First-principles data

According to ωB97M-V//r2SCAN+rVV10, F adatom on clean amorphous InGaZnO4 (coverage of 0.86 × 10¹⁴ cm⁻²) (remark: not checked against measurements; one small patch, and a learned potential made the glass) has an adsorption energy (negative if bound) of -2.38 eV and an adsorption energy (against half a free F2 molecule) of -1.56 eV.
At the vdW-DF2 level, iPrOH adsorbed on TiN(111), with a full layer of NH in the places of the next N (coverage 1.08 per nm², intact) (remark: not checked against measurements; an idealized termination) shows an adsorption energy (negative if bound) of -0.40 eV.
According to rev-vdW-DF2//r2SCAN+rVV10, HfCp(NMe2)3 adsorbed on chlorinated monoclinic HfO2(-111), with 2.3 terminal Cl and 6.9 bridging Cl per nm² (molecularly adsorbed at 0.76 per nm²) (remark: not checked against measurements) has an adsorption energy (negative if bound) of -0.64 eV.
At the HSE06-D3//r2SCAN+rVV10 level, NO-adsorbed α-quartz SiO2 (0001) surface, 9.7 geminal silanol groups/nm² (molecularly adsorbed at 0.70 per nm²) (remark: the same calculation in r2SCAN+rVV10 missed its lab check) shows an adsorption energy (negative if bound) of -0.14 eV.
According to rev-vdW-DF2//r2SCAN+rVV10, HfCl4 adsorbed on fluorinated rutile TiO2(110), with 5.2 terminal F and 5.2 bridging F per nm² (coverage 0.87 per nm², intact) (remark: not checked against measurements; depends on the slab's thickness; the surface is metastable, as it has a lower form) has an adsorption energy (negative if bound) of -0.42 eV.
At the rev-vdW-DF2 level, H2S on O-precovered W(110) (half monolayer, threefold hollows, 2×1 periodicity) (molecularly adsorbed at 0.88 per nm²) (remark: not checked against measurements; at best metastable, as a reacted form is lower in r2SCAN+rVV10) shows an adsorption energy (negative if bound) of -0.71 eV.
At the ωB97M-V//r2SCAN+rVV10 level, BuPO3H2 adsorbed on hydroxylated α-Al2O3(0001), with 15.3 bridging OH per nm² (coverage 0.73 per nm², intact) (remark: not checked against measurements) shows an adsorption energy (negative if bound) of -1.49 eV.
According to vdW-DF2, tBuOH adsorbed on bare CoSi2(111), ending in a Si-Co-Si trilayer (molecularly adsorbed at 0.91 per nm²) (remark: not checked against measurements) has an adsorption energy (negative if bound) of -0.41 eV.
At the r2SCAN+rVV10//rev-vdW-DF2 level, CO-precovered Rh(111) (9.9 CO per nm²) with adsorbed H2 (A = 1.01 nm²) (remark: the same calculation in rev-vdW-DF2 missed its lab check on clean surfaces; the slab's lower magnetic state isn't used) shows an adsorption energy (negative if bound) of -0.33 eV.
At the r2SCAN+rVV10 level, TaF5 adsorbed on bare Mo(110) (coverage 0.89 per nm², intact) (remark: this method missed its lab check; partly dissociated, with a bond stretched by over 18%; counts from the monomer, though the vapour can be largely dimers) shows an adsorption energy (negative if bound) of -2.21 eV.
At the r2SCAN+rVV10//rev-vdW-DF2 level, CH3I surface species on an Al3Ta(110) slab with aluminum termination (remark: the same calculation in rev-vdW-DF2 missed its lab check) shows an adsorption energy (negative if bound) of -0.49 eV and a formation energy (against CH4(g), HI(g) and H2(g)) of 0.24 eV.
At the r2SCAN+rVV10 level, NH2 adsorbed on bare GaN(10-10) (coverage 1.01 per nm², intact) (remark: not checked against measurements) shows an adsorption energy (negative if bound) of -2.20 eV.